Calculated properties

Q: What does PET-OMat-S (machine-learned potential) give for a neutral Pt vacancy (site 2 of 3) in NiPt in P2/m (36-atom cell, Ni-rich)?
A: The E_form is 1.50 eV.

Task: estimate the r²SCAN-L result for neutral V_Sc in HfPt9Sc2 in No. 123 (24-atom cell, from the pure elements) (remark: doubtful: it includes the strain energy of another functional's geometry).
Answer: E_form 4.97 eV